Simulation summary

Calculations on HfRuGa2 (P2_1/m, monoclinic) with r2SCAN yield a reflectivity at 450 nm of 48 %, a reflectivity at 550 nm of 50 %, a reflectivity at 633 nm of 50 % and a reflectivity at 650 nm of 52 %.